- BaO₈Sr₃Zr₂ (Amm2): r2SCAN meta-GGA (remark: doubtful: the cell and its end members may not have kept one structure) energy of mixing from Sr2ZrO4 and Ba2ZrO4 in the I4/mmm structure 7.954 meV/atom